r2SCAN meta-GGA gives P-4m2 Si3Ge doped with 1.5×10²¹ cm⁻³ Te (4.17% of the Si sites) (ordered alloy, periodic array of neutral dopants, site beside 2 Si and 2 Ge, at the undoped r2SCAN lattice, a competing form, moved to the site beside 4 Si, site symmetry -42m) (remark: not checked against measurements) an energy relative to the preferred form with site symmetry mm2 of 0.25 eV, a mean nearest-neighbor distance of Te of 2.659 Å and a displacement of Te from the lattice site of 0.00 Å. r2SCAN meta-GGA gives the P-4m2 phase of Si3Ge with bismuth substituted for 0.694% of its silicon atoms (2.5×10²⁰ dopants per cm³) (ordered alloy, periodic array of neutral dopants, site beside 2 Si and 2 Ge, at the undoped r2SCAN lattice, a competing form, moved to the site beside 4 Si, site symmetry -42m) (remark: not checked against measurements) an energy relative to the preferred form with site symmetry mm2 of 0.13 eV, a mean nearest-neighbor distance of Bi of 2.630 Å and a displacement of Bi from the lattice site of 0.00 Å. r2SCAN+rVV10 predicts that Re-substituted 2H-MoTe2 (P63/mmc, 4.17% of Mo replaced, N_Re = 5.4×10²⁰ cm⁻³) (bulk layered crystal, periodic array of neutral dopants, at the undoped r2SCAN+rVV10 lattice, a competing form, site symmetry -6m2) (remark: not checked against measurements) has an energy relative to the preferred form with site symmetry mm2 of 0.10 eV, a mean nearest-neighbor distance of Re of 2.693 Å, a displacement of Re from the lattice site of 0.00 Å and a magnetic moment per dopant of 0.43 μB. r2SCAN meta-GGA gives SnO2:Cl (P42/mnm, 3.12% of the O sublattice, [Cl] = 1.7×10²¹ cm⁻³) (periodic array of neutral dopants, at the undoped r2SCAN lattice, a competing form, site symmetry m) (remark: not checked against measurements) an energy relative to the preferred form with site symmetry mm2 of 0.00 eV, a mean nearest-neighbor distance of Cl of 2.392 Å, a shortest nearest-neighbor distance of Cl of 2.361 Å, a longest nearest-neighbor distance of Cl of 2.407 Å and a displacement of Cl from the lattice site of 0.20 Å.